DFT results

Calculations on I4/mcm W2B(001) on Pnma SrSnO3(010) with r²SCAN+rVV10 yield a minimum distance across the interface d$_{min}$ of 2.04 Å and a potential step due to the interface dipole of 1.28 eV. With r²SCAN+rVV10, we obtain for hexagonal NbN(10$\bar{1}$0) on a LiH(100) substrate, lattice match 2 a minimum distance across the interface d$_{min}$ of 2.72 Å and a potential step due to the interface dipole of 0.751 eV. Calculations on A15 W(110) on a Sc$_{2}$O$_{3}$(110) substrate with r²SCAN+rVV10 yield a minimum distance across the interface d$_{min}$ of 1.94 Å and a potential step due to the interface dipole of 1.58 eV. Calculations on Ni$_{3}$Sn$_{4}$(001) on a CaS(100) substrate with r²SCAN+rVV10 yield a minimum distance across the interface d$_{min}$ of 2.37 Å and a potential step due to the interface dipole of 1.33 eV. Calculations on Pa-3 PdAs2(100) on Imma Zn2SnO4(001) [spinel (100)] with r²SCAN+rVV10 yield a minimum distance across the interface d$_{min}$ of 1.86 Å and a potential step due to the interface dipole of 1.03 eV. Calculations on Al(100) on a KI(100) substrate with r²SCAN+rVV10 yield a minimum distance across the interface d$_{min}$ of 3.39 Å and a potential step due to the interface dipole of 0.580 eV. With r²SCAN+rVV10, we obtain for AuZn(100) on a SrO(100) substrate a minimum distance across the interface d$_{min}$ of 2.06 Å and a potential step due to the interface dipole of 3.45 eV. Calculations on Zr(0001) on an AlGaN$_{2}$(100) [wurtzite (11-20)] substrate, lattice match 4 with r²SCAN+rVV10 yield a minimum distance across the interface d$_{min}$ of 2.17 Å and a potential step due to the interface dipole of 0.134 eV. With r²SCAN+rVV10, we obtain for Cmcm TiSi2(010) on Pm-3m SrTiO3(100) a minimum distance across the interface d$_{min}$ of 1.76 Å and a potential step due to the interface dipole of 0.0992 eV. Calculations on F-43m LiZnN(110) on P3121 AlAsO4(01-12) with r²SCAN+rVV10 yield a minimum distance across the interface d$_{min}$ of 1.73 Å. Calculations on Fm-3m VN(100) on Pm-3m BaZrO3(100) with r²SCAN+rVV10 yield a minimum distance across the interface d$_{min}$ of 2.14 Å and a potential step due to the interface dipole of 0.986 eV. With r²SCAN+rVV10, we obtain for VH$_{2}$(111) on a SrO(100) substrate a minimum distance across the interface d$_{min}$ of 2.00 Å and a potential step due to the interface dipole of 2.80 eV. Calculations on Pm-3m HfIr3(100) on Fm-3m CaS(100) with r²SCAN+rVV10 yield a minimum distance across the interface d$_{min}$ of 2.57 Å and a potential step due to the interface dipole of 3.04 eV. With r²SCAN+rVV10, we obtain for Co$_{2}$FeAl(110) on a NaCl(100) substrate, lattice match 3 a minimum distance across the interface d$_{min}$ of 2.70 Å and a potential step due to the interface dipole of 1.17 eV. With r²SCAN+rVV10, we obtain for Zr$_{2}$Si(101) on a hexagonal GaN(10$\bar{1}$0) substrate a minimum distance across the interface d$_{min}$ of 2.09 Å and a potential step due to the interface dipole of -0.945 eV. Calculations on P63/mmc PtSb(10-10) on Fm-3m Li2Te(111), fit 2 with r²SCAN+rVV10 yield a minimum distance across the interface d$_{min}$ of 2.66 Å and a potential step due to the interface dipole of 1.12 eV.